First-principles data

When Ba2ZnN2 (I4/mmm, tetragonal) is calculated with PBE, the density is 5.35 g/cm³, the energy above competing phases is -23 meV/atom and the cohesive energy is 3.54 eV/atom.
When CsNiF6 (R-3) is calculated with r²SCAN+U, the density is 4.02 g/cm³, the energy above competing phases is 59 meV/atom and the states at Fermi level is 0.93 per eV per atom.
We ran r²SCAN on NaCuSe2 (Pnnm, orthorhombic) and found that its density is 4.49 g/cm³, its energy above competing phases is 7 meV/atom and its cohesive energy is 3.11 eV/atom.
When AgFeO(SO4) (C2/c, monoclinic) is calculated with r²SCAN, the density is 4.81 g/cm³, the energy above competing phases is 55 meV/atom and the cohesive energy is 4.35 eV/atom.
When RbK2AlF6 (Fm-3m, cubic) is calculated with r²SCAN, the density is 2.99 g/cm³, the energy above competing phases is 74 meV/atom and the cohesive energy is 4.49 eV/atom.
When HfGeTe (P4/nmm) is calculated with r²SCAN+rVV10, the density is 9.90 g/cm³, the energy above competing phases is 18 meV/atom, the cohesive energy is 5.19 eV/atom and the states at Fermi level is 0.12 per eV per atom. Experiment gives it a density of 9.88 g/cm³ (tetragonal, X-ray density).
When Be2MnO3 (Cc) is calculated with r²SCAN+U, the density is 3.90 g/cm³ and the energy above competing phases is 112 meV/atom.
We ran r²SCAN on Cs3GaPb4 (Cmc21, orthorhombic) and found that its density is 5.54 g/cm³, its energy above competing phases is 28 meV/atom and its cohesive energy is 2.34 eV/atom.
We ran r²SCAN on Sr5CaAl2O8F2 (Fmm2, orthorhombic) and found that its density is 4.68 g/cm³, its energy above competing phases is 9 meV/atom and its cohesive energy is 5.74 eV/atom.
When Li9VAs4 (Cmm2) is calculated with PBE, the density is 3.04 g/cm³, the energy above competing phases is 79 meV/atom, the cohesive energy is 2.88 eV/atom and the states at Fermi level is 0.26 per eV per atom.
When U4Ru6Ir7 (C2/m) is calculated with r²SCAN, the density is 17.74 g/cm³, the energy above competing phases is 181 meV/atom, the cohesive energy is 6.83 eV/atom and the states at Fermi level is 0.78 per eV per atom.
When Al2Si3O8(OH)2 (P1) is calculated with r²SCAN+D4, the density is 2.72 g/cm³ and the energy above competing phases is 53 meV/atom.
We ran PBE on Rb2CaFeH6 (Fm-3m, cubic) and found that its density is 3.39 g/cm³, its energy above competing phases is 183 meV/atom and its cohesive energy is 2.32 eV/atom.
We ran r²SCAN on MgV2O6 (I4/mmm, tetragonal) and found that its density is 1.49 g/cm³, its energy above competing phases is 48 meV/atom and its cohesive energy is 5.74 eV/atom.
When CrF4 (Imm2, orthorhombic) is calculated with r²SCAN+U, the density is 2.68 g/cm³ and the energy above competing phases is 33 meV/atom. Experiment gives CrF4 (amorphous) a density of 2.89 g/cm³.
We ran r²SCAN+D4 on Zr2AsTe2 (R-3m, rhombohedral) and found that its density is 6.42 g/cm³, its energy above competing phases is -16 meV/atom and its states at Fermi level is 0.34 per eV per atom.
We ran r²SCAN+rVV10 on CsH (Pm-3m, cubic) and found that its density is 4.17 g/cm³, its energy above competing phases is -80 meV/atom and its cohesive energy is 1.86 eV/atom. As measured, CsH (Fm-3m) has a cohesive energy of 82 kcal/mol, or 1.78 eV per atom. As measured, CsH (rock salt, Fm-3m) has a density of 3.41 g/cm³ (X-ray density).
We ran r²SCAN on Ac2O2Se (P-3m1, trigonal) and found that its density is 8.10 g/cm³ and its cohesive energy is 6.41 eV/atom.
We ran r²SCAN+rVV10 on AuAlO2 (R-3m) and found that its density is 9.64 g/cm³, its energy above competing phases is 19 meV/atom and its cohesive energy is 5.44 eV/atom.
When Rb2CrS4 (C2/m, monoclinic) is calculated with PBE, the density is 2.65 g/cm³, the energy above competing phases is 27 meV/atom and the cohesive energy is 3.41 eV/atom.
We ran r²SCAN+rVV10 on La2AuI2 (R-3m) and found that its density is 6.60 g/cm³, its energy above competing phases is 45 meV/atom, its cohesive energy is 4.33 eV/atom and its states at Fermi level is 0.45 per eV per atom.
When PbCO3 (P213, cubic) is calculated with r²SCAN, the density is 4.97 g/cm³, the energy above competing phases is 49 meV/atom and the cohesive energy is 5.24 eV/atom. Experiment gives PbCO3 (Pnma) a cohesive energy of 2358.3 kJ/mol (298 K). Experiment gives PbCO3 (cerussite, Pnma) a density of 6.6 g/cm³ (298 K).
When Be3Al2C3 (P63/mmc, hexagonal) is calculated with r²SCAN, the density is 2.75 g/cm³, the energy above competing phases is 92 meV/atom and the cohesive energy is 5.34 eV/atom.
We ran r²SCAN on Tl2(BF4)F (I-42m, tetragonal) and found that its density is 5.80 g/cm³, its energy above competing phases is 192 meV/atom and its cohesive energy is 4.25 eV/atom.